At the harmonic transition-state theory on optB88-vdW//rev-vdW-DF2 level, the reaction Mo(NH)Cl3* → Mo(HCl)NCl2* on Mo/N-terminated β-Mo2N(001) (remark: the same calculation in rev-vdW-DF2 missed its lab check on barriers; a bond is so stretched that an adsorbate may be little more than its pieces; no saddle was found on the path) shows a log10 k_b(300 °C) in s⁻¹, backward reaction of 12.6.
At the harmonic transition-state theory on RPBE//rev-vdW-DF2 level, the elementary step SiH3Cl* → SiH2Cl* + H* on NiSi(111) (Ni/Si termination, Si precoverage 2.6 nm⁻²) (slab area 1.16 × 10⁻¹⁴ cm² per cell) shows a log10 of the reverse rate coefficient in s⁻¹ per surface site at 300 °C, for unit coverages of the reacting species of 2.1 and a log10 of the fraction of gas-phase collisions with the surface that lead to reaction at 300 °C of -9.4.
According to harmonic transition-state theory on optB88-vdW//rev-vdW-DF2, the reaction Mo((CH3)3CN)2Cl2* → Mo(CH3C(CH2)(CH3)N)((CH3)3CN)Cl2* + H* on Mo(110) precovered with 6.8 N per nm² (1.75 nm² cell) (remark: the same calculation in rev-vdW-DF2 missed its lab check on clean surfaces' barriers; the surface itself rearranges; the layer rearranges into a higher form than its reference, and a lower one may exist) has a log10 of the reverse rate coefficient in s⁻¹ per surface site at 300 °C, for unit coverages of the reacting species of 1.4 and a log₁₀ of the reaction probability per gas-surface collision at 300 °C, without blocking by the layer of 0.0.
According to harmonic transition-state theory on RPBE//rev-vdW-DF2, the reaction Br2* → 2 Br* on Al-terminated Al3Ti(110) (remark: no saddle, as the path falls straight to the products; a reactant or product has no intact minimum) has a log10 of the reverse rate coefficient in s⁻¹ per surface site at 300 °C, for unit coverages of the reacting species of -5.9.
According to harmonic transition-state theory on optB88-vdW//rev-vdW-DF2, SiBrCH3* → CH3* + SiBr* on Si-terminated C54-TiSi2(111) (remark: the same calculation in rev-vdW-DF2 missed its lab check on barriers; a lower minimum than the products' lies just after the saddle) has a log10 of the reverse rate coefficient in s⁻¹ per surface site at 300 °C, for unit coverages of the reacting species of 5.7.
At the harmonic transition-state theory on r²SCAN+rVV10//rev-vdW-DF2 level, the reaction Al(acac)(CH3)* → Al(CH3)* + acac* on Al/Co-terminated CoAl(110) (acac: acetylacetonate) (remark: the same calculation in rev-vdW-DF2 missed its lab check on barriers; the saddle has no imaginary mode on a rigid slab; DFT didn't follow the whole path; the slab's lower magnetic state isn't used) shows a log10 of the reverse rate coefficient in s⁻¹ per surface site at 300 °C, for unit coverages of the reacting species of 8.0.
According to harmonic transition-state theory on rev-vdW-DF2, the reaction IrCp(CO)2* + O* → Ir(CO)2* + cyclo[CH(O)CHCHCHCH]* on Ir(211) (remark: this method missed its lab check on barriers; a much lower path may exist; only an estimate, as no saddle converged) has a log10 of the reverse rate coefficient in s⁻¹ per surface site at 300 °C, for unit coverages of the reacting species of -7.7.
According to harmonic transition-state theory on optB88-vdW//rev-vdW-DF2, the reaction AlFI3* → AlI3* + F* on Al/Ir-terminated IrAl(110) (remark: the same calculation in rev-vdW-DF2 missed its lab check on barriers; the barrier may be far too high, as the path may not begin at the reactant's lowest pose; only an estimate, as no saddle converged) has a log10 of the reverse rate coefficient in s⁻¹ per surface site at 300 °C, for unit coverages of the reacting species of 3.8.